With r2SCAN on HSE06 geometries, we obtain for scandium replacing hafnium neighboring zirconium replacing hafnium in baddeleyite-type hafnium dioxide (charge 0, spin 1/2, about C1 symmetry, nucleus: Zr with 7 O at 2.02 to 2.28 Å, part of the defect, 3.77 Å from the atom with the most spin) (remark: the isotropic part is numerically unsure by about 3 MHz; the isotropic part lacks core polarization; in a test radical the isotropic part was over 25% off the all-electron value) an a_iso(⁹¹Zr) of 0.82 MHz.
Calculations on F on O's site next to Ga on Hf's site in HfZrO4 [Pc] (polar orthorhombic phase, Hf and Zr in alternate (001) planes, charge +1, spin 1/2, on the O site with 2 Hf and 1 Zr at a mean 2.11 Å, about C1 symmetry, nucleus: Zr with 7 O at 2.02 to 2.37 Å, 2.37 Å from the atom with the most spin) with r2SCAN on HSE06 geometries (remark: a lower, rearranged state exists; the isotropic part is numerically unsure by about 3 MHz; the isotropic part lacks core polarization; in a test radical the isotropic part was over 25% off the all-electron value) yield an a_iso(⁹¹Zr) of 8.14 MHz.
Calculations on hafnium replacing zirconium neighboring an oxygen self-interstitial in monoclinic zirconium oxide [P2₁/c] (charge +1, spin 1/2, about C1 symmetry, nucleus: Zr with 8 O at 2.10 to 2.30 Å, 2.19 Å from the atom with the most spin) with HSE06 (remark: this charge is never the stable one; the isotropic part is numerically unsure by about 3 MHz; the isotropic part lacks core polarization) yield an a_iso(⁹¹Zr) of 9.66 MHz.